Calculated properties

According to PBEsol, the (100) GdPd$_{2}$Si surface [Pnma] (thickness t = 11.0 Å) has a N(E) within ~0.2 eV of E$_{F}$ of 0.745 states/eV per atom, an electron spin polarization in an energy window around E$_{F}$ of -21.61 % and a highest spin moment of any atom of 7.017 μB. At the r2SCAN+SOC level, Pt7Ga2Sn [I4/mmm] shows a N(E) within ~0.2 eV of E$_{F}$ of 0.312 states/eV per atom. At the PBEsol level, CrRu$_{3}$ [Imm2] shows a N(E) within ~0.2 eV of E$_{F}$ of 0.983 states/eV per atom and an average band velocity magnitude at E$_{F}$ of 4.113 10⁵ m/s. According to r2SCAN, the (001) NbAu$_{2}$ surface [Cmcm] (thickness t = 4.8 Å) has a N(E) within ~0.2 eV of E$_{F}$ of 0.386 states/eV per atom. At the HSE06 level, the (11$\bar{2}$0) Ru$_{2}$Ni$_{2}$Cu$_{3}$ surface [R3m] (thickness t = 6.4 Å) shows a N(E) within ~0.2 eV of E$_{F}$ of 0.340 states/eV per atom, an electron spin polarization in an energy window around E$_{F}$ of -19.36 % and a highest spin moment of any atom of 1.217 μB. At the HSE12s level, the (100) Ti$_{2}$BN surface [Cmcm] (thickness t = 6.2 Å) shows a N(E) within ~0.2 eV of E$_{F}$ of 0.393 states/eV per atom. At the r2SCAN level, the (111) Cu3Au-type Pt$_{3}$In surface (thickness t = 11.5 Å) shows a N(E) within ~0.2 eV of E$_{F}$ of 0.796 states/eV per atom. At the vdW-DF2 level, the (010) ordered Hf$_{0.5}$Ti$_{0.5}$Ge$_{2}$ surface [Amm2] (thickness t = 7.4 Å) shows a N(E) within ~0.2 eV of E$_{F}$ of 0.732 states/eV per atom. At the WC level, the (100) Sr$_{2}$Pd$_{2}$Ag surface [P4/mbm] (thickness t = 7.4 Å) (remark: doubtful) shows a N(E) within ~0.2 eV of E$_{F}$ of 0.369 states/eV per atom. According to r2SCAN+SOC, the (100) YZnSn$_{2}$ surface [P4/nmm] (thickness t = 4.3 Å) has a N(E) within ~0.2 eV of E$_{F}$ of 0.716 states/eV per atom. At the r2SCAN level, the (001) Ca$_{4}$Sn$_{2}$N surface [I4$_{1}$/amd] (thickness t = 21.5 Å) shows a N(E) within ~0.2 eV of E$_{F}$ of 0.524 states/eV per atom. According to PBEsol, Sc$_{3}$PdAg$_{2}$ [P4/mmm] has a N(E) within ~0.2 eV of E$_{F}$ of 0.827 states/eV per atom, a G$_{VRH}$ of 32.72 GPa, a Young's modulus E in the Hill approximation of 88.64 GPa, an elastic constant C$_{11}$ of 129.4 GPa, an elastic constant C$_{12}$ of 90.35 GPa and an elastic constant C$_{13}$ of 87.28 GPa.